At the HSE06 + Boltzmann transport with a constant mean free path level, SrAl2 (Imma) (r2SCAN structure, axes a < c < b) (remark: not checked against measurements) shows a transverse orbital magnetoresistance Δρ/ρ (averaged over three axes, with field times mean free path at 100 T nm) of 2.3 %, a transverse orbital magnetoresistance Δρ/ρ (averaged over three axes, with field times mean free path at 1000 T nm) of 100 %, a longitudinal orbital magnetoresistance Δρ/ρ (averaged over three axes, with field times mean free path at 100 T nm) of 0.48 % and a longitudinal orbital magnetoresistance Δρ/ρ (averaged over three axes, with field times mean free path at 1000 T nm) of 9.8 %.

According to r2SCAN+SOC + Boltzmann transport with a constant mean free path, Pt₅CdP (platinum cadmium phosphide) (P4/mmm, no. 123) (r2SCAN-optimized geometry) (remark: not checked against measurements) has a transverse orbital magnetoresistance Δρ/ρ (averaged over three axes, with field times mean free path at 100 T nm) of 1.0 %, a transverse orbital magnetoresistance Δρ/ρ (averaged over three axes, with field times mean free path at 1000 T nm) of 30 %, a longitudinal orbital magnetoresistance Δρ/ρ (averaged over three axes, with field times mean free path at 100 T nm) of 0.30 % and a longitudinal orbital magnetoresistance Δρ/ρ (averaged over three axes, with field times mean free path at 1000 T nm) of 11 %.

At the r2SCAN + Boltzmann transport with a constant mean free path level, intermetallic Ca₂Pd₂In (C2/c, no. 15) (relaxed using the r2SCAN functional, b the shortest axis and a the longest) (remark: not checked against measurements) shows a transverse orbital magnetoresistance Δρ/ρ (averaged over three axes, with field times mean free path at 100 T nm) of 3.1 %, a transverse orbital magnetoresistance Δρ/ρ (averaged over three axes, with field times mean free path at 1000 T nm) of 57 %, a longitudinal orbital magnetoresistance Δρ/ρ (averaged over three axes, with field times mean free path at 100 T nm) of 1.8 % and a longitudinal orbital magnetoresistance Δρ/ρ (averaged over three axes, with field times mean free path at 1000 T nm) of 32 %.

According to HSE06 + Boltzmann transport with a constant mean free path, SrPd₂Si₂ (strontium palladium silicide) (I4/mmm, no. 139) (r2SCAN-optimized geometry) (remark: not checked against measurements) has a transverse orbital magnetoresistance Δρ/ρ (averaged over three axes, with field times mean free path at 100 T nm) of 1.3 %, a transverse orbital magnetoresistance Δρ/ρ (averaged over three axes, with field times mean free path at 1000 T nm) of 34 %, a longitudinal orbital magnetoresistance Δρ/ρ (averaged over three axes, with field times mean free path at 100 T nm) of 0.72 % and a longitudinal orbital magnetoresistance Δρ/ρ (averaged over three axes, with field times mean free path at 1000 T nm) of 17 %.

According to r2SCAN + Boltzmann transport with a constant mean free path, Hf5Sn4 (P63/mcm) (r2SCAN structure) (remark: not checked against measurements) has a transverse orbital magnetoresistance Δρ/ρ (averaged over three axes, with field times mean free path at 100 T nm) of 4.7 %, a transverse orbital magnetoresistance Δρ/ρ (averaged over three axes, with field times mean free path at 1000 T nm) of 90 %, a longitudinal orbital magnetoresistance Δρ/ρ (averaged over three axes, with field times mean free path at 100 T nm) of 2.1 % and a longitudinal orbital magnetoresistance Δρ/ρ (averaged over three axes, with field times mean free path at 1000 T nm) of 26 %.

According to r2SCAN+SOC + Boltzmann transport with a constant mean free path, Lu₂AlSi₂ (lutetium aluminum silicide) (Immm, no. 71) (r²SCAN geometry, a < b < c setting) (remark: not checked against measurements) has a transverse orbital magnetoresistance Δρ/ρ (averaged over three axes, with field times mean free path at 100 T nm) of 1.2 %, a transverse orbital magnetoresistance Δρ/ρ (averaged over three axes, with field times mean free path at 1000 T nm) of 37 %, a longitudinal orbital magnetoresistance Δρ/ρ (averaged over three axes, with field times mean free path at 100 T nm) of 0.51 % and a longitudinal orbital magnetoresistance Δρ/ρ (averaged over three axes, with field times mean free path at 1000 T nm) of 13 %.

At the PBEsol + Boltzmann transport with a constant mean free path level, L12 LuGa₃ (r2SCAN-optimized geometry) (remark: not checked against measurements) shows a transverse orbital magnetoresistance Δρ/ρ (averaged over three axes, with field times mean free path at 100 T nm) of 1.7 %, a transverse orbital magnetoresistance Δρ/ρ (averaged over three axes, with field times mean free path at 1000 T nm) of 40 %, a longitudinal orbital magnetoresistance Δρ/ρ (averaged over three axes, with field times mean free path at 100 T nm) of 1.2 % and a longitudinal orbital magnetoresistance Δρ/ρ (averaged over three axes, with field times mean free path at 1000 T nm) of 24 %.

According to PBEsol + Boltzmann transport with a constant mean free path, ScHCl (R3̄m, no. 166) (r2SCAN-optimized geometry) (remark: not checked against measurements; without dispersion, so weakly bound layers or chains may lie too far apart) has a transverse orbital magnetoresistance Δρ/ρ (averaged over three axes, with field times mean free path at 100 T nm) of 0.83 %, a transverse orbital magnetoresistance Δρ/ρ (averaged over three axes, with field times mean free path at 1000 T nm) of 52 %, a longitudinal orbital magnetoresistance Δρ/ρ (averaged over three axes, with field times mean free path at 100 T nm) of 0.20 % and a longitudinal orbital magnetoresistance Δρ/ρ (averaged over three axes, with field times mean free path at 1000 T nm) of 1.8 %.

At the HSE06 + Boltzmann transport with a constant mean free path level, Pd₅TlAs (palladium thallium arsenide) (P4/mmm, no. 123) (r2SCAN-optimized geometry) (remark: not checked against measurements) shows a transverse orbital magnetoresistance Δρ/ρ (averaged over three axes, with field times mean free path at 100 T nm) of 1.5 %, a transverse orbital magnetoresistance Δρ/ρ (averaged over three axes, with field times mean free path at 1000 T nm) of 43 %, a longitudinal orbital magnetoresistance Δρ/ρ (averaged over three axes, with field times mean free path at 100 T nm) of 0.34 % and a longitudinal orbital magnetoresistance Δρ/ρ (averaged over three axes, with field times mean free path at 1000 T nm) of 9.6 %.

At the r2SCAN+SOC + Boltzmann transport with a constant mean free path level, BaNi₁₂B₆ (barium nickel boride) (R3̄m, no. 166) (r2SCAN-optimized geometry) (remark: not checked against measurements) shows a transverse orbital magnetoresistance Δρ/ρ (averaged over three axes, with field times mean free path at 100 T nm) of 2.1 %, a transverse orbital magnetoresistance Δρ/ρ (averaged over three axes, with field times mean free path at 1000 T nm) of 47 %, a longitudinal orbital magnetoresistance Δρ/ρ (averaged over three axes, with field times mean free path at 100 T nm) of 0.94 % and a longitudinal orbital magnetoresistance Δρ/ρ (averaged over three axes, with field times mean free path at 1000 T nm) of 19 %.

At the r2SCAN + Boltzmann transport with a constant mean free path level, Y2AlGe3 (Pnma) (r2SCAN structure, axes b < a < c) (remark: not checked against measurements) shows a transverse orbital magnetoresistance Δρ/ρ (averaged over three axes, with field times mean free path at 100 T nm) of 2.5 %, a transverse orbital magnetoresistance Δρ/ρ (averaged over three axes, with field times mean free path at 1000 T nm) of 50 %, a longitudinal orbital magnetoresistance Δρ/ρ (averaged over three axes, with field times mean free path at 100 T nm) of 1.2 % and a longitudinal orbital magnetoresistance Δρ/ρ (averaged over three axes, with field times mean free path at 1000 T nm) of 21 %.

At the LAK + Boltzmann transport with a constant mean free path level, Zr₃O (zirconium oxide) (R32, no. 155) (r2SCAN-optimized geometry) (remark: not checked against measurements) shows a transverse orbital magnetoresistance Δρ/ρ (averaged over three axes, with field times mean free path at 100 T nm) of 4.5 %, a transverse orbital magnetoresistance Δρ/ρ (averaged over three axes, with field times mean free path at 1000 T nm) of 97 %, a longitudinal orbital magnetoresistance Δρ/ρ (averaged over three axes, with field times mean free path at 100 T nm) of 2.0 % and a longitudinal orbital magnetoresistance Δρ/ρ (averaged over three axes, with field times mean free path at 1000 T nm) of 33 %.

According to r2SCAN+SOC + Boltzmann transport with a constant mean free path, intermetallic Pd₂Zn (Pnma, no. 62) (r2SCAN-optimized geometry with lattice parameters b < a < c) (remark: not checked against measurements) has a transverse orbital magnetoresistance Δρ/ρ (averaged over three axes, with field times mean free path at 100 T nm) of 3.1 %, a transverse orbital magnetoresistance Δρ/ρ (averaged over three axes, with field times mean free path at 1000 T nm) of 57 %, a longitudinal orbital magnetoresistance Δρ/ρ (averaged over three axes, with field times mean free path at 100 T nm) of 0.79 % and a longitudinal orbital magnetoresistance Δρ/ρ (averaged over three axes, with field times mean free path at 1000 T nm) of 12 %.

According to r2SCAN + Boltzmann transport with a constant mean free path, Re3As7 (Im-3m) (r2SCAN structure) (remark: not checked against measurements) has a transverse orbital magnetoresistance Δρ/ρ (averaged over three axes, with field times mean free path at 100 T nm) of 4.5 %, a transverse orbital magnetoresistance Δρ/ρ (averaged over three axes, with field times mean free path at 1000 T nm) of 110 %, a longitudinal orbital magnetoresistance Δρ/ρ (averaged over three axes, with field times mean free path at 100 T nm) of 1.8 % and a longitudinal orbital magnetoresistance Δρ/ρ (averaged over three axes, with field times mean free path at 1000 T nm) of 25 %.

According to PBEsol + Boltzmann transport with a constant mean free path, Ca₆Ag₁₆N (calcium silver nitride) (Im3̄m, no. 229) (r2SCAN-optimized geometry) (remark: not checked against measurements) has a transverse orbital magnetoresistance Δρ/ρ (averaged over three axes, with field times mean free path at 100 T nm) of 9.4 %, a transverse orbital magnetoresistance Δρ/ρ (averaged over three axes, with field times mean free path at 1000 T nm) of 130 %, a longitudinal orbital magnetoresistance Δρ/ρ (averaged over three axes, with field times mean free path at 100 T nm) of 6.5 % and a longitudinal orbital magnetoresistance Δρ/ρ (averaged over three axes, with field times mean free path at 1000 T nm) of 60 %.

At the r2SCAN+SOC + Boltzmann transport with a constant mean free path level, LiCu₂Ge (lithium copper germanide) (Fm3̄m, no. 225) (r2SCAN-optimized geometry) (remark: not checked against measurements) shows a transverse orbital magnetoresistance Δρ/ρ (averaged over three axes, with field times mean free path at 100 T nm) of 0.69 %, a transverse orbital magnetoresistance Δρ/ρ (averaged over three axes, with field times mean free path at 1000 T nm) of 20 %, a longitudinal orbital magnetoresistance Δρ/ρ (averaged over three axes, with field times mean free path at 100 T nm) of 0.50 % and a longitudinal orbital magnetoresistance Δρ/ρ (averaged over three axes, with field times mean free path at 1000 T nm) of 15 %.